Simulation summary

Task: estimate the GGA-PBE result for InVCSn (#156) (at a pressure of 0.5 GPa).
Answer: net magnetization 0.1 μB/atom

Task: estimate the GGA-PBE result for MnTiPb2O6 (#123).
Answer: net magnetization 0.3 μB/atom

Task: estimate the GGA-PBEsol result for AlAgCo2 (#225).
Answer: net magnetization 0.3 μB/atom

When BiFeO3 (perovskite) is measured, the saturation moment per atom is 0.01 μB (in a saturating field, 5 K, weak ferromagnetism of canted antiferromagnet, epitaxial film, SQUID magnetometry).
Q: What does GGA-PBEsol give for rhombohedral BiFeO3 (R3c) (+2.25% biaxial strain in the (0001) plane)?
A: The net magnetization is 0.0 μB/atom.